Simulation summary

Compound  Space group  Functional  V/N [Å^3/atom]
B3N4Sc  Imm2  r2SCAN+rVV10  9.6